Computed values

compound	case	functional	remark	result
Rb–Sr pair (neutral atoms, isolated)	lowest state found, V(r)/(Z_1Z_2e²/4πε_0r)	scalar-relativistic r2SCAN	not checked against measurements	screening function at an interatomic distance of 1.3 Å 0.00456; screening function at an interatomic distance of 1.4 Å 0.00351; screening function at an interatomic distance of 1.5 Å 0.00272; screening function at an interatomic distance of 1.6 Å 0.00211; screening function at an interatomic distance of 1.8 Å 0.00130; screening function at an interatomic distance of 2 Å 0.000823
amorphous Si3N4 with 4.3 NH2 and 4.3 NH per nm²	reaction N-H* + BCl3 → N-BCl2* + HCl, 1.16 nm² cell, gas at 10 Pa	transition-state theory on r2SCAN+rVV10	this method missed its lab check on sticking probabilities; its edge-sharing tetrahedra may be unusually reactive; one patch of a glass that a learned potential made; the adsorbed by-product has given its proton to another atom; the slab has a lower form	log10 of the reverse rate constant in s⁻¹ at 250 °C 10.9
amorphous SiO2 with one OH group to six Si (modelled as Si36O75H6)	one Ar atom, at one cell's bottleneck, in a ring of 7 Si and 7 O atoms, centred 2.17 Å from the nearest atom of the undisturbed glass, closest contact Ar to O 2.69 Å	r2SCAN+rVV10	not checked against measurements; the glass is a bond-switching model	permeation activation energy E_P (maximum along the most favorable pathway through the glass, measured from the free gas) 0.89 eV; diffusion barrier (highest point on the lowest-barrier path through the glass, relative to the lowest-energy site) 1.15 eV; zero-point energy correction to the permeation barrier 0.02 eV
Sc substituting for Al at the Σ5 (210)[001] symmetric tilt grain boundary in L1_2-Al3Sc	antisite areal density 1/1.12 nm⁻²	DFT (r2SCAN)	not checked against measurements	lowest segregation energy, referenced to a substitutional site in bulk Al3Sc (negative values favour segregation) -0.58 eV